Computed values

| Formula | Case | Functional | Remark | Result |
|---|---|---|---|---|
| hydroxylated (-111) surface of monoclinic HfO2 with 2.3 terminal and 2.3 bridging OH groups per nm² | surface O atom (bonded to 2 Hf, and to Hf of the adsorbate; 0.7 Å below the adsorbate-free surface's top heavy atom) beside the adsorbed product of the step O-H* + O-Hf(OMe)3* → (O)2Hf(OMe)2* + MeOH (earlier: Hf(OMe)4 monomer binds at O-H and loses OMe as MeOH), coverage 0.76 per nm² | HSE06 ΔSCF on r2SCAN+rVV10 geometries | its lab check passed, but had no case like this; the product may have lower forms | O 1s XPS binding energy referred to the vacuum level of the surface before adsorption and calibrated to a single measured peak 535.24 eV; ΔBE(O 1s) vs. the substrate peak 0.04 eV |
| hydroxylated α-Al2O3(0001) surface with 15.3 bridging OH groups per nm² | surface O atom (bonded to H and 2 Al, and to Al of the adsorbate; 0.1 Å above the adsorbate-free surface's top heavy atom; one of 2 alike) beside the adsorbed product of the step O-H* + AlCl3 → O-AlCl2* + HCl, coverage 0.73 per nm² | HSE06 ΔSCF on r2SCAN+rVV10 geometries | its lab check passed, but had no case like this; the product may have lower forms | O 1s XPS binding energy referred to the vacuum level of the surface before adsorption and calibrated to a single measured peak 536.52 eV; ΔBE(O 1s) vs. the substrate peak 2.37 eV |
| α-cristobalite SiO2(101) slab with single (Q3) silanols at a coverage of 4.9 nm⁻² | surface O atom (bonded to H and Si, and to Si of the adsorbate; donating an H bond to O; level with the adsorbate-free surface's top heavy atom) beside intact adsorbed SiCl2, coverage 0.61 per nm² | r2SCAN ΔSCF on r2SCAN+rVV10 geometries | its lab check passed, but had no case like this; at best metastable, as a reacted form is lower | O 1s XPS binding energy referred to the vacuum level of the surface before adsorption and calibrated to a single measured peak 539.53 eV; ΔBE(O 1s) vs. the substrate peak 1.56 eV; initial-state part of BE(O 1s) − BE(substrate O 1s) 1.67 eV; O 1s final-state shift vs. the substrate line -0.11 eV |
| bare monoclinic ZrO2(-111) | surface O atom (bonded to O and 3 Zr; 2.5 Å below the adsorbate-free surface's top heavy atom; O-O 1.48 Å, O-Zr 2.20 to 2.68 Å) beside reacted F2 (split into 2 × F (on Zr)), coverage 0.75 per nm² | HSE06 ΔSCF on r2SCAN+rVV10 geometries | its lab check passed, but had no case like this; other products may be lower; less sure, as electrons probably drifted into a level that the hole pulls down | O 1s XPS binding energy referred to the vacuum level of the surface before adsorption and calibrated to a single measured peak 537.47 eV; ΔBE(O 1s) vs. the substrate peak 2.29 eV |
| bare TiN(100) | O atom (bonded to O, and to Ti of the surface; one of 2 alike) of intact adsorbed O3, coverage 0.86 per nm² | RPBE ΔSCF on r2SCAN+rVV10 geometries | its lab check passed, but had no case like this; at best metastable, as a reacted form is lower | O 1s BE (vs. EF, one-point calibration to experiment) 530.87 eV |
| (2×2)-O_fcc/Ir(111) at θ_O = 0.25 | surface O atom (bonded to Ir, and to Si of the adsorbate; 0.8 Å above the adsorbate-free surface's top heavy atom) beside reacted trisilylamine (split into H4NSi3 (on Ir and O) and 5 × H (on Ir)), coverage 0.98 per nm² | RPBE ΔSCF on r2SCAN+rVV10 geometries | its lab check passed, but had no case like this; other products may be lower | O 1s BE (vs. EF, one-point calibration to experiment) 529.34 eV |
| bare RuAl(110) | O atom (bonded to H and C, and to Ru of the surface) of intact adsorbed HCOOH, coverage 1.00 per nm² | PBEsol ΔSCF on r2SCAN+rVV10 geometries | its lab check passed, but had no case like this; at best metastable, as a reacted form is lower | O 1s BE (vs. EF, one-point calibration to experiment) 533.40 eV |
| amorphous InGaZnO4 with 6.9 OH per nm² | surface O atom (bonded to 2 Ga, and to Zn of the adsorbate; 1.2 Å below the adsorbate-free surface's top heavy atom) beside the adsorbed product of the step O-ZnEt* + H2O → O-Zn(OH)* + C2H6 (earlier: ZnEt2 binds at O-H and loses Et as C2H6), coverage 0.86 per nm² | PBEsol ΔSCF on r2SCAN+rVV10 geometries | its lab check passed, but had no case like this; one small patch, and a learned potential made the glass; the surface is metastable, as it has a lower form; the product may have lower forms | O 1s XPS binding energy referred to the vacuum level of the surface before adsorption and calibrated to a single measured peak 535.80 eV; ΔBE(O 1s) vs. the substrate peak 1.15 eV |
| W(001)/orthorhombic Hf0.5Zr0.5O2/W(001) stack with 6.0 extra O atoms per nm² | O atom (bonded to 2 Zr at 2.00 to 2.20 Å and 1 W at 2.23 Å; 2.0 Å into the orthorhombic Hf0.5Zr0.5O2 from the electrode's outer plane that the polarization points towards) in a stack | PBEsol ΔSCF on r2SCAN geometries | atoms' shifts narrowly missed their lab check; one small model of the interface; the stack has a lower, rebuilt form; the oxide's binding energies are probably too high | O 1s BE (vs. EF, calibrated to one measured line) 530.31 eV |
| bare CoSi2(111), ending in a Si-Co-Si trilayer | O atom (bonded to H and C, and to Si of the surface) of intact adsorbed iPrOH, coverage 0.91 per nm² | PBEsol ΔSCF on r2SCAN+rVV10 geometries | its lab check passed, but had no case like this | O 1s BE (vs. EF, one-point calibration to experiment) 534.02 eV |
| pristine ruthenium (0001) substrate | O atom (bonded to C, and to 2 Ru of the surface) of intact adsorbed MeCHO, coverage 0.99 per nm² | r2SCAN ΔSCF on r2SCAN+rVV10 geometries | at best metastable, as a reacted form is lower | O 1s BE (vs. EF, one-point calibration to experiment) 530.92 eV |
| wurtzite (B4) ZnO with a bare (10-10) surface | surface O atom (bonded to 4 Zn; 1.0 Å below the surface's top heavy atom; one of 8 alike) | r2SCAN ΔSCF on r2SCAN+rVV10 geometries | - | vacuum-referenced O 1s core-level binding energy calibrated against one experimental peak 535.83 eV; ΔBE(O 1s) vs. the substrate peak 0.37 eV; initial-state part of BE(O 1s) − BE(substrate O 1s) 0.25 eV; O 1s final-state shift vs. the substrate line 0.12 eV |
| 4H-SiC(0001), with one OH on each top Si atom | surface O atom (bonded to H and Si, and to Hf of the adsorbate; donating an H bond to O; level with the adsorbate-free surface's top heavy atom; one of 3 alike) beside intact adsorbed Hf(OMe)4, coverage 1.02 per nm² | PBEsol ΔSCF on r2SCAN+rVV10 geometries | its lab check passed, but had no case like this; an idealized termination | O 1s XPS binding energy referred to the vacuum level of the surface before adsorption and calibrated to a single measured peak 537.20 eV |
| clean Si(100)-p(2×2) with buckled dimers | O atom (bonded to C and Ti, and to Si of the surface; one of 2 alike) of intact adsorbed Ti(OMe)4, coverage 0.85 per nm² | PBEsol ΔSCF on r2SCAN+rVV10 geometries | its lab check passed, but had no case like this | O 1s XPS binding energy referred to the vacuum level of the surface before adsorption and calibrated to a single measured peak 537.94 eV |
| bare Cu(111) | O atom (bonded to S, and to Cu of the surface) of intact adsorbed MeSO3H, coverage 1.14 per nm² | RPBE ΔSCF on r2SCAN+rVV10 geometries | its lab check passed, but had no case like this | O 1s BE (vs. EF, one-point calibration to experiment) 532.13 eV |
| clean (010) face of orthorhombic NiSi (Pnma, shortest axis b) | O atom (in C5MoO5; bonded to C; one of 5 alike) of reacted Mo(CO)6 (split into C5MoO5 (on Ni and Si) and CO (on Ni)), coverage 0.89 per nm² | r2SCAN ΔSCF on r2SCAN+rVV10 geometries | its lab check passed, but had no case like this; the thin slab distorts; the surface is metastable, as it has a lower form; other products may be lower; a charge-transfer final state, so the main line may lie higher | O 1s BE (vs. EF, one-point calibration to experiment) 532.79 eV |
| pristine aluminum (111) substrate | O atom (bonded to H and C, and to Al of the surface) of intact adsorbed MeOH, coverage 0.91 per nm² | r2SCAN ΔSCF on r2SCAN+rVV10 geometries | its lab check passed, but had no case like this | O 1s BE (vs. EF, one-point calibration to experiment) 534.17 eV |